Task: estimate the r2SCAN+rVV10 result for MoCl5 adsorbed on Si(100)-(2×1) with one Si–OH and one Si–H per dimer and all Si–OH sites along the same edge of the row (1.18 nm² supercell) (remark: not checked against measurements; a lower, reacted state exists; includes a surface proton's move).
Answer: energy change on adsorption of the intact molecule (negative if bound) -1.67 eV

Q: What does optB88-vdW//r2SCAN+rVV10 give for bis(ethylcyclopentadienyl)ruthenium adsorbed on a full inhibitor layer of aniline (bound by aniline + OH* → C6H6N* + H2O; 2.7 per nm²) on amorphous MoO3 slab with a surface OH density of 4.1 per nm², modeling the native oxide on molybdenum (1.46 nm² supercell) (remark: not checked against measurements; one patch of a glass that a learned potential made)?
A: The energy change on adsorption of the intact molecule (negative if bound) is -1.28 eV.

Q: What does rev-vdW-DF2//r2SCAN+rVV10 give for MoOCl4 adsorbed on hydroxylated rutile SnO2(110), with 4.7 terminal OH and 4.7 bridging OH per nm² (1.29 nm² cell) (remark: not checked against measurements; a lower, reacted state exists; includes a surface proton's move; sensitive to the slab's thickness)?
A: The energy change on adsorption of the intact molecule (negative if bound) is -0.91 eV.

Task: estimate the optB88-vdW//r2SCAN+rVV10 result for tricarbonyl(trimethylenemethane)ruthenium adsorbed on a full inhibitor layer of butanethiol (bound by BuSH + OH* → C4H9S* + H2O; 3.3 per nm²), less one molecule per cell, on amorphous HfO2 with 6.7×10¹⁴ OH/cm² (1.19 nm² supercell) (remark: not checked against measurements; one patch of a glass that a learned potential made).
Answer: energy change on adsorption of the intact molecule (negative if bound) -0.85 eV

Task: estimate the optB88-vdW//r2SCAN+rVV10 result for MoO2Cl2 adsorbed on a full inhibitor layer of butylamine (bound by BuNH2 → C4H10N* + ½ H2; 5.6 per nm²), less one molecule per cell, on bare TiN(100) (1.78 nm² cell) (remark: not checked against measurements).
Answer: energy change on adsorption of the intact molecule (negative if bound) -4.48 eV

Task: estimate the optB88-vdW//r2SCAN+rVV10 result for RuO4 adsorbed on Si0.5Ge0.5(100)-(2×1), with one H on each dimer atom (1.22 nm² cell) (remark: not checked against measurements; a lower, reacted state exists; one random arrangement of the alloy).
Answer: energy change on adsorption of the intact molecule (negative if bound) -0.51 eV

Q: What does r2SCAN+rVV10 give for tricarbonyl(2,3-dimethylbutadiene)ruthenium adsorbed on clean TiC (100) facet (1.21 nm² supercell) (remark: not checked against measurements)?
A: The energy change on adsorption of the intact molecule (negative if bound) is -2.12 eV.

Task: estimate the optB88-vdW//r2SCAN+rVV10 result for MoF6 adsorbed on a full inhibitor layer of butylphosphonic acid (bound by BuPO3H2 → PC4H10O3* + ½ H2; 5.4 per nm²), less one molecule per cell, on clean W(110) surface (1.48 nm² supercell) (remark: not checked against measurements; the reference layer relaxed to a lower form).
Answer: energy change on adsorption of the intact molecule (negative if bound) -3.23 eV

Task: estimate the HSE06-D3(BJ)//r2SCAN+rVV10 result for MoO2Cl2 adsorbed on a full inhibitor layer of octylphosphonic acid (bound by OctPO3H2 + OH* → PC8H18O3* + H2O; 4.1 per nm²) on amorphous SiO2 with 4.1×10¹⁴ OH/cm² (1.45 nm² supercell) (remark: not checked against measurements; one patch of a glass that a learned potential made; the slab has a lower form).
Answer: energy change on adsorption of the intact molecule (negative if bound) -0.58 eV

Task: estimate the optB88-vdW//r2SCAN+rVV10 result for tetrakis(dimethylamido)hafnium adsorbed on a full inhibitor layer of (dimethylamino)trimethylsilane (bound by SiMe3(NMe2) → SiC5H14N* + ½ H2; 1.9 per nm²) on bare TaN(100) (cubic, distorted) (1.54 nm² supercell) (remark: not checked against measurements; its electronic state is in doubt; the ideal slab's distortion is peculiar to this cell).
Answer: energy change on adsorption of the intact molecule (negative if bound) -1.21 eV

Q: What does rev-vdW-DF2//r2SCAN+rVV10 give for bis(acetylacetonato)dicarbonylruthenium adsorbed on a full inhibitor layer of aniline (bound by aniline → C6H6N* + ½ H2; 5.4 per nm²), less one molecule per cell, on clean Cu(111) surface (1.48 nm² supercell) (remark: not checked against measurements)?
A: The energy change on adsorption of the intact molecule (negative if bound) is -0.51 eV.

Q: What does HSE06-D3(BJ)//r2SCAN+rVV10 give for MoO2Cl2 adsorbed on a full inhibitor layer of butanethiol (bound by BuSH + OH* → C4H9S* + H2O; 5.7 per nm²) on wurtzite CoO(0001) with 5.7 bridging OH per nm² (a model of native cobalt oxide) (1.40 nm² supercell) (remark: not checked against measurements)?
A: The energy change on adsorption of the intact molecule (negative if bound) is -0.26 eV.

Task: estimate the optB88-vdW//r2SCAN+rVV10 result for H2O adsorbed on a full inhibitor layer of 3-hexyne (bound by hexyne + H* → C6H11*; 2.7 per nm²) on W native oxide, modeled as a-WO3 with 4.1 OH/nm² (1.46 nm² supercell) (remark: r2SCAN+rVV10 missed its lab check on layers' densities and losses; one patch of a glass that a learned potential made).
Answer: energy change on adsorption of the intact molecule (negative if bound) -0.46 eV

Q: What does optB88-vdW//r2SCAN+rVV10 give for H2 adsorbed on β-Si3N4(0001) with 6.0 OH and 6.0 NH per nm², carrying the product of O-H* + Ru(EtCp)(dmpd) → O-Ru(EtCp)* + Hdmpd (1.50 nm² supercell) (remark: not checked against measurements; includes a rearrangement of the surface; the reference surface relaxed to a lower form; the slab has a lower form)?
A: The energy change on adsorption of the intact molecule (negative if bound) is -0.54 eV.

Task: estimate the r2SCAN+rVV10 result for MoO2Cl2 adsorbed on a full inhibitor layer of acetic acid (bound by AcOH + OH* → C2H3O2* + H2O; 5.4 per nm²) on amorphous Al2O3 with 7.2 OH per nm² (1.11 nm² cell) (remark: not checked against measurements; one patch of a glass that a learned potential made; the reference layer relaxed to a lower form; the slab has a lower form).
Answer: energy change on adsorption of the intact molecule (negative if bound) -0.94 eV

Task: estimate the HSE06-D3(BJ)//r2SCAN+rVV10 result for TiCl4 adsorbed on a full inhibitor layer of acetylacetone (enol) (bound by Hacac + OH* → C5H7O2* + H2O; 2.0 per nm²) on amorphous TiO2 with 4.1×10¹⁴ OH/cm² (1.46 nm² supercell) (remark: not checked against measurements; one patch of a glass that a learned potential made).
Answer: energy change on adsorption of the intact molecule (negative if bound) -1.44 eV

Q: What does r2SCAN+rVV10 give for bis(ethylcyclopentadienyl)ruthenium adsorbed on cobalt (0001) with 100% of its fcc hollows filled by adsorbed H (0.84 nm² supercell) (remark: not checked against measurements; crowded by its periodic images)?
A: The energy change on adsorption of the intact molecule (negative if bound) is -0.97 eV.

Task: estimate the optB88-vdW//r2SCAN+rVV10 result for H2 adsorbed on hydroxylated monoclinic ZrO2(-111), with 4.5 bridging OH per nm², carrying the product of O-H* + RuCpEt(CO)2 → O-RuEt(CO)2* + CpH (1.33 nm² supercell) (remark: not checked against measurements; the reference surface relaxed to a lower form).
Answer: energy change on adsorption of the intact molecule (negative if bound) -0.10 eV

Q: What does rev-vdW-DF2//r2SCAN+rVV10 give for H2 adsorbed on Cu2O(100) with 5.6 bridging OH per nm² (a model of copper's native oxide), carrying the product of Mo(C6H6)2 → C12H11Mo* + H* (by C-H scission) (1.43 nm² cell) (remark: not checked against measurements; the precursor's own reaction is doubtful)?
A: The energy change on adsorption of the intact molecule (negative if bound) is -0.10 eV.